Computed values

ordered Cd$_{0.5}$Zn$_{0.5}$S (010) [Pna2$_{1}$], 11.9 Å slab by HISS => calculated E$_{g}$ 3.5 eV